First-principles data

Calculations on the (10-10) YSc2Pd4In surface [R-3m] (4.0 Å film) with MS-PBEl yield a work function Φ of 3.11 eV.